DFT results

1. polar orthorhombic (Pca21) Hf0.5Zr0.5O2 with Sr on 3.12% of the cation sites and compensating vacancies on 1.56% of the O sites, (001) film at +3% biaxial strain, one quasi-random Zr16Hf15SrO63 cell, single domain, axis 1 the long one and 3 along the polarization as counted from fluorite: r2SCAN+rVV10 (remark: not checked against measurements) e33 piezoelectric coefficient -2.65 C m⁻², e31 piezoelectric coefficient -4.37 C m⁻², e32 piezoelectric coefficient -2.65 C m⁻², e15 piezoelectric coefficient -0.82 C m⁻², e24 piezoelectric coefficient 0.20 C m⁻²